Task: estimate the r2SCAN result for B5BaO4 [Pmn21].
Answer: shear modulus 103 GPa and Young modulus 251 GPa

Q: What does r2SCAN give for Nd2NiO6Pt [P21/c]?
A: The shear modulus is 64 GPa and the Young modulus is 171 GPa.

Q: What does r²SCAN+rVV10 give for B8Ba4O24SiTi3 [R-3c]?
A: The shear modulus is 42 GPa and the Young modulus is 113 GPa.

Task: estimate the r2SCAN result for Ba2NbO6Ru [I41/amd].
Answer: shear modulus 99 GPa and Young modulus 251 GPa

Q: What does r2SCAN give for BBe4LiN4 [Pmmn]?
A: The shear modulus is 170 GPa and the Young modulus is 404 GPa.

Task: estimate the r²SCAN+D4 result for AsHfSe [Immm].
Answer: shear modulus 75 GPa and Young modulus 182 GPa

Q: What does PBEsol give for Na3Mg3Hf6Ta2N14 [R3]?
A: The shear modulus is 146 GPa and the Young modulus is 353 GPa.

Q: What does PBEsol give for CoPd11Ti4 [Amm2]?
A: The shear modulus is 92 GPa and the Young modulus is 241 GPa.